Simulation summary

underdense amorphous InGaZnO4 of density 4.75 g/cm³, O atom (bonded to 1 In, 1 Ga and 2 Zn at 1.91 to 2.34 Å), melt-quench model no. 6, without defects by r2SCAN with semicore states (remark: such values missed their lab check; a learned potential made the glass) => ¹⁷O quadrupolar coupling constant C_Q -2.24 MHz